Simulation summary

Ge1 O2 Zn1 (R-3m, rhombohedral)
functional: DFT-PBE
calculated density: 5.938 g/cm³
average nearest-neighbor distance: 2.241 Å
length of lattice vector a: 3.209 Å
unit-cell parameter c: 15.99 Å
Ge-site bond length averaged over the 6 nearest neighbours: 2.376 Å

gadolinium hexaboride (Pm-3m, cubic)
functional: DFT-PBE
calculated density: 5.301 g/cm³
average nearest-neighbor distance: 1.836 Å
length of lattice vector a: 4.113 Å
Gd-site bond length averaged over the 24 nearest neighbours: 3.022 Å
lab value: density = 5.31 g/cm³ (cubic, 298 K), a = 4.107 Å (cubic)

ordered CoGe0.5Si0.5 (P2_1, monoclinic)
functional: DFT-PBE
calculated density: 7.787 g/cm³
average nearest-neighbor distance: 2.340 Å
length of lattice vector a: 4.528 Å
unit-cell parameter b: 4.531 Å
unit-cell parameter c: 4.544 Å
lattice parameter β (conventional cell): 90.63 deg

Au3 Cu1 (Pm-3m, cubic), under uniaxial strain of -1% in the [001] direction
functional: DFT-r2SCAN
calculated density: 16.83 g/cm³
average nearest-neighbor distance: 2.830 Å
minimum first-shell distance around Cu: 2.830 Å
distance from Cu to its farthest first-shell neighbor: 2.850 Å
mean strain normal to the load axis: 0.440 %